Re2SeTe3 (P-1) by r2SCAN+rVV10 → calculated widest gap near the Fermi level 0.568 eV, calculated gap between filled and empty levels 0.568 eV
ThOHCl (R-3m), neutral Cl vacancy, 32-atom cell by DD-r2SCANH → calculated widest gap near the Fermi level 3.870 eV, calculated gap between filled and empty levels 1.947 eV, net spin moment of the cell 1 μB, largest spin moment on one atom 0.046 μB
CuAgF6 (P312), neutral O interstitial, simulation box of 24 atoms by PBEsol0 → calculated widest gap near the Fermi level 2.680 eV, calculated gap between filled and empty levels 2.680 eV, net spin moment of the cell 0.000 μB, largest spin moment on one atom 1.242 μB
thortveitite (Sc2Si2O7), H substitutional on O (site 3 of 3), 1 out of 21 by HISS → calculated widest gap near the Fermi level 5.835 eV, calculated gap between filled and empty levels 1.614 eV, net spin moment of the cell 1 μB, largest spin moment on one atom 0.591 μB
scheelite-type MoSrO4 (I41/a) by HLE16 → calculated widest gap near the Fermi level 3.605 eV, calculated gap between filled and empty levels 3.605 eV
AgCa2O6I (R3), neutral vacancy on the Ca sublattice (site 2 of 2), simulation box of 30 atoms by DFT (LDA) (remark: doubtful: the moment doesn't fit the electron count, so bands are partly filled on this k-mesh) → calculated widest gap near the Fermi level 1.521 eV, calculated gap between filled and empty levels 0.000 eV
Gd2NCl3 (Pbcn), neutral vacancy on the Cl sublattice (4-fold site), simulation box of 24 atoms by DFT-PBEsol → calculated widest gap near the Fermi level 2.298 eV, calculated gap between filled and empty levels 0.000 eV
BiYLi2Te4 (P2/m), neutral vacancy on the Y sublattice, simulation box of 32 atoms by hybrid DFT (HSE06) → calculated widest gap near the Fermi level 1.603 eV, calculated gap between filled and empty levels 0.000 eV, net spin moment of the cell 0.999 μB, largest spin moment on one atom 0.080 μB